At the r²SCAN+rVV10 level, GaV3O8 (Cm, #8) shows a density of 4.35 g/cm³, an energy above competing phases of 25 meV/atom and a cohesive energy of 5.87 eV/atom.
At the r²SCAN+rVV10 level, Mg2Ti3O8 (P31c) shows a volume of 10.8 Å³/atom.